LiCoF₄ (P2₁/c, No. 14), neutral Va_Co, 36-site supercell; PBE (remark: not the ground state; doubtful); total magnetic moment per cell 11 μB
GaAs (I-4m2), neutral Ga vacancy, under -2% of biaxial strain in the (001) plane, 32-atom cell; PBE (remark: doubtful); total magnetic moment per cell 0.477 μB; max. atomic spin moment m_s 0.030 μB